Calculated properties

amorphous SiO2 surface bearing 4.1 OH groups per nm², reaction O-[C4H12NSi]* + AlMe3 → O-AlMe2* + [C4H12NSi]Me (AlMe3 = trimethylaluminium) at a full inhibitor layer of bis(dimethylamino)dimethylsilane (bound by SiMe2(NMe2)2 + H* → SiC4H12N* + C2H7N; 2.1 per nm²), 1.45 nm² supercell, gas pressure 10 Pa / transition-state theory on optB88-vdW//r²SCAN+rVV10 (remark: not checked against measurements; one patch of a glass that a learned potential made; the slab has a lower form; with estimated vibrations) / lg(k/s⁻¹) for the reaction starting from the adsorbed state, 250 °C -5.4
amorphous Si3N4 with 4.3 NH2 and 4.3 NH per nm², reaction [C2H3O2]* + Ru(acac)3 → acac* + [C2H3O2]Ru(acac)2 (Ru(acac)3 = tris(acetylacetonato)ruthenium) at a full inhibitor layer of acetic acid (bound by AcOH + NH2* → C2H3O2* + NH3; 4.3 per nm²), less one molecule per cell,, 1.16 nm² cell, gas at 10 Pa / transition-state theory on HSE06-D3(BJ)//r²SCAN+rVV10 (remark: not checked against measurements; its edge-sharing tetrahedra may be unusually reactive; one patch of a glass that a learned potential made; the slab has a lower form; with estimated vibrations) / lg(k/s⁻¹) for the reaction starting from the adsorbed state, 250 °C -24.3